Simulation summary

We ran DFT-HSE06 on the (001) surface of SC16 GaAs [Pa-3] (3.5 Å film) and found that its theoretical minimum vertical band gap is 2.623 eV. Experiment gives bulk GaAs (zincblende, F-43m) a band gap of 1.43 eV. When the (110) surface of SrCaO2 [P4/mmm] (7.4 Å film) is calculated with DFT-PBEsol, the theoretical minimum vertical band gap is 2.554 eV. When the (100) surface of SiSn [Pmna] (8.3 Å film, hydrogen-capped) is calculated with r2SCAN+rVV10, the theoretical minimum vertical band gap is 0.964 eV. We ran MS-PBEl on monoclinic GaIn4P2As3 (1 0 0) [C2, no. 5] (18.7 Å film) and found that its theoretical minimum vertical band gap is 1.045 eV. We ran HISS on the (010) surface of BaAu4As2 [C2/m] (13.2 Å film) and found that its theoretical minimum vertical band gap is 0.187 eV. When the (110) surface of CsClF [I4/mmm] (12.0 Å film) is calculated with vdW-DF2, the theoretical minimum vertical band gap is 3.271 eV. We ran optB86b-vdW on In2PAs [Pmc21] (remark: doubtful: the gap is so narrow that the bands may be crossed or inverted) and found that its theoretical minimum vertical band gap is 0.071 eV. We ran GW (G0W0 from r2SCAN) on a two-dimensional (2D) nanosheet of orthorhombic Sc2O2ClBr [Pmm2, no. 25] (2 layers) and found that its theoretical minimum vertical band gap is 6.763 eV. When monoclinic CuGe2P3 (0 1 0) [Cc, no. 9] (11.3 Å film) is calculated with DFT-HSE06, the theoretical minimum vertical band gap is 1.039 eV. Experimentally, bulk CuGe2P3 (E1, F-43m) has an optical gap of 0.9 eV (powder, 300 K, diffuse reflection). We ran DFT-HSE06 on tetragonal zinc silicate (1 0 0) [I-42m, no. 121] (9.4 Å film) and found that its theoretical minimum vertical band gap is 4.439 eV. Experiment gives bulk Zn2SiO4 (willemite, R-3) a band gap of 5.4 eV. When monoclinic K3BAs2 [C2/c, no. 15] is calculated with DFT-r2SCAN, the theoretical minimum vertical band gap is 2.065 eV. We ran HISS on KGeF2Cl [P21/m] and found that its theoretical minimum vertical band gap is 5.170 eV. When a (010)-oriented film of Mg2BN2Br (about 10 Å thick) is calculated with HISS, the theoretical minimum vertical band gap is 4.044 eV. We ran DFT-HSE06 on orthorhombic BiGaO4 (0 1 0) [Cmmm, no. 65] (10.1 Å film) and found that its theoretical minimum vertical band gap is 1.497 eV. When a two-dimensional (2D) nanosheet of rhombohedral ScSiSe3 [R-3, no. 148] (2 layers) is calculated with DFT-r2SCAN, the theoretical minimum vertical band gap is 1.626 eV. When tetragonal AuCuCs2Cl6 [I4/mmm, no. 139] is calculated with optB88-vdW (remark: doubtful: the result may owe much to the strain of another method's geometry), the theoretical minimum vertical band gap is 0.860 eV.